Computed values

Within hybrid DFT (HSE06), interstitial H near the interface of HfO2/SiO2 on Si0.75Ge0.25(001) strained to Si (0.3 Å into the amorphous SiO2 from interface 4, the lower (001) face of Si0.75Ge0.25 against SiO2, bonded to 1 O at charge +1, bonded to 1 Si at charge -1, Fermi level at the VBM of Si0.75Ge0.25, against H2 molecules) (remark: one site in one model; its depth differs with its charge; not checked against measurements) is found to have an E_f (q = +1) of 0.20 eV.
AlHCl adsorbed on Al/Ru-terminated RuAl(110) was studied in optB88-vdW//rev-vdW-DF2 (remark: the same calculation in rev-vdW-DF2 missed its lab check), where its formation energy with respect to solid Al and gas-phase HCl equals -3.42 eV.
Within RPBE//rev-vdW-DF2, SiHCl adsorbed on Si/Ti-terminated C54-TiSi2(131) (axes a < b < c) (remark: the same calculation in rev-vdW-DF2 missed its lab check) is found to have a formation energy relative to SiH₄(g), HCl(g) and H₂(g) of -1.66 eV.
Within hybrid DFT (HSE06), interstitial H near the interface of HfO2 on GaN(0001) (4.6 Å into the amorphous HfO2 from interface 2, the N face, (000-1), of GaN against HfO2, bonded to 1 O at charge +1, bonded to 3 Hf at charge -1, Fermi level at the VBM of GaN, against H2 molecules) (remark: one site in one model; the H stays a proton, with its electrons on the stack's own atoms; not checked against measurements) is found to have an E_f (q = 0) of 1.46 eV.
Within HISS, near-interface oxygen vacancy in a-La₂O₃/a-HfO₂ (2.3 Å into a-La₂O₃ from interface 1, 4 La neighbors (EF = E_VBM of a-La₂O₃, μ set by O₂ molecules)) (remark: one site in one model; includes a wider rearrangement of the stack; not checked against measurements) is found to have an E_f (q = +1) of 1.90 eV.
Within rev-vdW-DF2, CCO adsorbed on CHC-precovered Rh(111) with 3.0 CHC per nm² (1.01 nm² surface supercell) (remark: this method missed its lab check on clean surfaces) is found to have a formation energy relative to CH₄(g), H₂O(g) and H₂(g) of 2.97 eV and a change in adsorption energy relative to the clean surface (positive = weaker binding) of 0.17 eV.
SiH₂Cl adsorbed on the mixed cobalt/silicon-terminated (100) face of CoSi already covered with 4.3 PF₃ species per square nanometer (1.17 nm² surface supercell) was studied in rev-vdW-DF2 (remark: this method missed its lab check on clean surfaces), where its formation energy relative to SiH₄(g), HCl(g) and H₂(g) equals -1.64 eV and its change in adsorption energy relative to the clean surface (positive = weaker binding) equals 0.64 eV.
CH2CC(O)O adsorbed on Ir(100) was studied in optB88-vdW//rev-vdW-DF2 (remark: the same calculation in rev-vdW-DF2 missed its lab check), where its formation energy relative to CH₄(g), H₂O(g) and H₂(g) equals 3.08 eV.
Within HISS, In on Al's site near the interface of Al2O3 on As-terminated In0.5Ga0.5As(001) (1.3 Å into the amorphous Al2O3 from interface 1, the upper As-terminated (001) face of In0.5Ga0.5As against Al2O3, at a site bonded to 4 O, Fermi level at the VBM of In0.5Ga0.5As, against tetragonal In and fcc Al) (remark: one site in one model; a hybrid's energy for a metal is a doubtful reference; not checked against measurements) is found to have an E_f (q = 0) of 3.07 eV.
Within HSE06 (relaxed in HSE06), a-Ga-Zn-O (Ga:Zn = 1:1) containing an F_i defect (site where it relaxes to a fluoride ion in the -1 charge state, F coordinated to Ga (1.88 Å) and Zn (2.14 Å), Fermi level at the CBM, relative to ½F₂) (remark: a learned potential made the glass; not checked against measurements; one site in one model) is found to have an E_f (q = -1) of -3.57 eV.
SiH₃ adsorbed on the Si-terminated Mo₃Si(110) surface pre-covered by 6.7 I nm⁻² (1.35 nm² surface supercell) was studied in r2SCAN+rVV10//rev-vdW-DF2 (remark: the same calculation in rev-vdW-DF2 missed its lab check on clean surfaces), where its formation energy w.r.t. SiH₄(g) + H₂(g) equals 0.23 eV and its change in adsorption energy relative to the clean surface (positive = weaker binding) equals 1.54 eV.
C on Hf's site near the interface of monoclinic HfO2(001) on amorphous SiO2 (0.4 Å into the monoclinic HfO2 from interface 2, at a site bonded to 7 O, Fermi level at the VBM of monoclinic HfO2, against graphite and hcp Hf) was studied in HISS (remark: one site in one model; includes a wider rearrangement of the stack; a hybrid's energy for a metal is a doubtful reference; not checked against measurements), where its E_f (q = +2) equals 5.01 eV, its E_f (q = +1) equals 6.60 eV and its E_f (q = 0) equals 8.15 eV.
Within rev-vdW-DF2, C₂H₅ adsorbed on CH₂CHCHCH₂-precovered Ru(0001) with 2.0 CH₂CHCHCH₂ per nm² (1.02 nm² surface supercell) (remark: this method missed its lab check on clean surfaces) is found to have a formation energy w.r.t. CH₄(g) + H₂(g) of 0.89 eV and a change in adsorption energy relative to the clean surface (positive = weaker binding) of 0.15 eV.
Within hybrid DFT (HSE06), low-density amorphous InGaZnO₄ (mass density 4.75 g/cm³) containing an F_i defect (site where it relaxes to a fluoride ion in charge state -1, F coordinated to two In atoms at 2.14 and 2.22 Å, EF at the CBM, relative to ½F₂) (remark: a learned potential made the glass; not checked against measurements; one site in one model) is found to have an E_f (q = -1) of -3.33 eV.
Al(CH₃)₂ adsorbed on the mixed aluminum/nickel-terminated (110) face of NiAl already covered with 3.2 CH₂CHCH₂ species per square nanometer (0.94 nm² surface supercell) was studied in optB88-vdW//rev-vdW-DF2 (remark: the same calculation in rev-vdW-DF2 missed its lab check on clean surfaces), where its formation energy w.r.t. Al(s) + CH₄(g) + H₂(g) equals 0.23 eV and its change in adsorption energy relative to the clean surface (positive = weaker binding) equals 0.16 eV.
Within hybrid DFT (HSE06), Si on C's site near the interface of nitrided SiO2 on the polar faces of 4H-SiC (3.8 Å into the 4H-SiC from interface 1, the Si face, (0001), of 4H-SiC against nitrided SiO2, at a site bonded to 4 Si, Fermi level at the VBM of 4H-SiC, against Si and graphite) (remark: one site in one model; not checked against measurements) is found to have an E_f (q = +2) of 3.82 eV, an E_f (q = +1) of 3.54 eV and an E_f (q = 0) of 3.83 eV.